{"formula": "ordered BiHf₁₂.₅Zr₆.₅Ge₆O₅₂", "sg": "I-4, tetragonal", "xc": "r2SCAN meta-GGA", "magnetic moment [μB per atom]": 0.00}